| Compound | Space group | Method | Remark | Formation energy per atom [eV atom⁻¹] |
|---|---|---|---|---|
| ordered Zn0.25Cd0.75Te | P1, no. 1 | DFT-r2SCAN | doubtful: it includes the strain energy of another functional's geometry | -0.43 |